With r2SCAN, we obtain for an O atom (bonded to 1 In and 2 Ga; 2.76 Å from the defect) at an O vacancy holding one H (charge -1; as H on metal; the missing O was bonded to 1 Ga and 2 Zn; nearest metals Zn at 1.3 Å, Zn at 1.6 Å, Ga at 1.7 Å, In at 3.1 Å and Zn at 3.5 Å) in low-density a-InGaZnO4 (ρ = 5.24 g/cm³) (remark: such values missed their lab check; a learned potential made the glass; metals trap two of the electrons, and in HSE06 such forms are almost never as stable as charge +1) a ¹⁷O quadrupolar coupling constant C_Q of 5.81 MHz and a η (EFG) of 0.71.